Simulation summary

| Formula | Case | Theory | Remark | log₁₀ of the net reaction rate per surface site (s⁻¹) at 150 °C, side reactions ignored | log₁₀ of the net reaction rate per surface site (s⁻¹) at 250 °C, side reactions ignored | log₁₀ of the net reaction rate per surface site (s⁻¹) at 350 °C, side reactions ignored |
|---|---|---|---|---|---|---|
| amorphous SiO2 with 4.1×10¹⁴ OH/cm² | reaction O-H* + Mo(PhEt)2 → O-Mo(PhEt)(PhEt·H)* (Mo(PhEt)2 = bis(ethylbenzene)molybdenum) at a full inhibitor layer of bis(dimethylamino)dimethylsilane (bound by SiMe2(NMe2)2 + H* → SiC4H12N* + C2H7N; 2.1 per nm²), 1.45 nm² cell, gas at 10 Pa | transition-state theory on ωB97M-V//r2SCAN+rVV10 | not checked against measurements; one patch of a glass that a learned potential made; the product can fall back, so it assumes a further step that takes 1 s; the slab has a lower form; with estimated vibrations | -22.2 | -20.7 | -19.9 |
| amorphous Si3N4 surface with 4.3 NH2 nm⁻² and 4.3 NH nm⁻² | reaction Mo(CO)6 → Mo(CO)5* + CO at a full inhibitor layer of trichloro(propyl)silane (bound by Si(nPr)Cl3 + H* → SiC3H7Cl2* + HCl; 2.6 per nm²), less one molecule per cell,, 1.16 nm² cell, gas at 10 Pa | transition-state theory on optB88-vdW//r2SCAN+rVV10 | not checked against measurements; its edge-sharing tetrahedra may be unusually reactive; one patch of a glass that a learned potential made; the slab has a lower form; with estimated vibrations | -15.6 | -12.7 | -10.7 |
| amorphous HfO2 with 6.7 OH per nm² | reaction O-[C4H12NSi]* + HfCp(OMe)3 → O-Hf(C5H5)(OMe)2* + [C4H12NSi]OMe (HfCp(OMe)3 = (cyclopentadienyl)trimethoxohafnium) at a full inhibitor layer of bis(dimethylamino)dimethylsilane (bound by SiMe2(NMe2)2 + H* → SiC4H12N* + C2H7N; 1.7 per nm²), less one molecule per cell,, 1.19 nm² cell, gas at 10 Pa | transition-state theory on r2SCAN+rVV10 | not checked against measurements; one patch of a glass that a learned potential made; with estimated vibrations | -10.2 | -6.7 | -6.7 |